According to DFT-PBEsol, the (010) surface of TiO2 [Pnma] (5.7 Å film) (remark: doubtful: it includes the strain energy of another functional's geometry) has a surface energy of 0.29 J/m². Experimentally, TiO2 (rutile, P42/mnm) has a mean surface energy of 2.2 J/m² (calorimetry).
At the DFT (LDA) level, a (110)-oriented surface of niobium diarsenide [C2/m] (9.3 Å film) shows a surface energy of 1.65 J/m².
According to DFT-PBEsol, a (010)-oriented surface of Ga2AlPAs2 [Imm2] (4.0 Å film) (remark: doubtful: it includes the strain energy of another functional's geometry) has a surface energy of 0.63 J/m².
At the MACE-MPA-0 (machine-learned potential) level, a (110)-oriented surface of ordered Hf0.25Ti0.75 [P4/mmm] (8.5 Å film) shows a surface energy of 1.44 J/m².